Calculated properties

HSE06 ΔSCF on r2SCAN geometries run on anatase titania, Vac(O)–Mg(Ti) complex, charge 0, atom: Mg with 5 O at 1.96 to 2.01 Å, part of the defect (remark: such values missed their lab check, which had only other elements; the frozen core may make Mg's shifts 10 to 20% too large) finished: core-level Mg 2p binding-energy shift (relative to Mg on Ti's site at charge -2) = 0.47 eV
r2SCAN ΔSCF run on MgO (Fm-3m), interstitial H, charge -1, atom: Mg with 6 O at 1.97 to 2.13 Å, 3.5 Å from the defect (remark: such values missed their lab check, which had only other elements; the frozen core may make Mg's shifts 10 to 20% too large) finished: core-level Mg 2p binding-energy shift (relative to the perfect crystal) = -0.61 eV, initial-state part of the Mg 2p shift (relative to the perfect crystal) = -0.58 eV, final-state (screening) part of the Mg 2p shift (relative to the perfect crystal) = -0.03 eV
PBEsol ΔSCF on r2SCAN geometries run on monoclinic HfZrO4 (HZO) (#7), Vac(O)–Mg(Hf) complex, polar orthorhombic phase, Hf and Zr in alternate (001) planes, charge 0, on the O site with 2 Hf at 2.04 to 2.13 Å and 1 Zr at 2.17 Å, atom: Mg with 6 O at 2.04 to 2.42 Å, part of the defect (remark: such values missed their lab check, which had only other elements; the frozen core may make Mg's shifts 10 to 20% too large) finished: core-level Mg 2p binding-energy shift (relative to Mg on Hf's site at charge -2) = 0.42 eV
PBEsol ΔSCF on r2SCAN geometries run on ZnO (zinc(II) oxide), Vac(Zn)–Mg(Zn) complex, charge -2, atom: Mg with 4 O at 1.88 to 2.00 Å, part of the defect (remark: such values missed their lab check, which had only other elements; the frozen core may make Mg's shifts 10 to 20% too large) finished: core-level Mg 2p binding-energy shift (relative to Mg on Zn's site at charge 0) = -0.96 eV
PBEsol ΔSCF on r2SCAN geometries run on α-quartz silicon dioxide, Mg(Si)–As(Si) complex, charge -1, atom: Mg with 4 O at 1.86 to 1.99 Å, part of the defect (remark: such values missed their lab check, which had only other elements; the frozen core may make Mg's shifts 10 to 20% too large) finished: core-level Mg 2p binding-energy shift (relative to Mg on Si's site at charge -2) = 1.26 eV
r2SCAN ΔSCF run on monoclinic InGaZnO4 (IGZO) (#10), Sn(Ga)–Mg(Zn) complex, Ga and Zn ordered in rows, charge +1, atom: Mg with 5 O at 1.94 to 2.22 Å, part of the defect (remark: such values missed their lab check, which had only other elements; the frozen core may make Mg's shifts 10 to 20% too large) finished: core-level Mg 2p binding-energy shift (relative to Mg on Zn's site at charge 0) = 0.32 eV, initial-state part of the Mg 2p shift (relative to Mg on Zn's site at charge 0) = 0.33 eV, final-state (screening) part of the Mg 2p shift (relative to Mg on Zn's site at charge 0) = -0.01 eV
HSE06 ΔSCF on r2SCAN geometries run on monoclinic hafnium dioxide, Mg(Hf), charge 0, atom: Mg with 7 O at 2.03 to 2.33 Å, part of the defect (remark: such values missed their lab check, which had only other elements; the frozen core may make Mg's shifts 10 to 20% too large) finished: core-level Mg 2p binding-energy shift (relative to Mg on Hf's site at charge -2) = 0.63 eV
r2SCAN ΔSCF run on AlN (aluminum nitride), Vac(N)–Mg(Al) complex, charge 0, atom: Mg with 3 N at 2.01 to 2.03 Å, part of the defect (remark: such values missed their lab check, which had only other elements; the frozen core may make Mg's shifts 10 to 20% too large) finished: core-level Mg 2p binding-energy shift (relative to Mg on Al's site at charge -1) = 1.00 eV, initial-state part of the Mg 2p shift (relative to Mg on Al's site at charge -1) = 1.20 eV, final-state (screening) part of the Mg 2p shift (relative to Mg on Al's site at charge -1) = -0.20 eV
PBEsol ΔSCF on r2SCAN geometries run on GaN (gallium(III) nitride), Mg(Ga)–F(N) complex, charge +1, atom: Mg with 3 N at 1.99 to 2.01 Å and 1 F at 2.05 Å, part of the defect (remark: such values missed their lab check, which had only other elements; the frozen core may make Mg's shifts 10 to 20% too large) finished: core-level Mg 2p binding-energy shift (relative to Mg on Ga's site at charge -1) = 1.54 eV